We ran r²SCAN+rVV10 on the reaction O-GeCl3* + NH3 → O-GeCl2(NH2)* + HCl (co-reactant's ligand exchange; following O-H* + GeCl4 → O-GeCl3* + HCl; the grafted Ge is bonded to one O of the surface) on α-cristobalite SiO2(101) with 4.9 single silanols per nm² (1.63 nm² cell) (remark: charges from the smooth valence density) and found that its Bader charge of the reacting O atom at the transition state is -1.44 e, its Bader charge of the reacting Ge atom at the transition state is 2.15 e, its Bader charge of the reacting Cl atom at the transition state is -0.67 e and its Bader charge of the reacting N atom at the transition state is -1.38 e.